Calculated properties

## monoclinic TlH2N [P2_1/m]
r2SCAN+rVV10 results
shortest N–X distance (X in the first shell): 1.025 Å
longest N bond length in the first coordination shell: 1.025 Å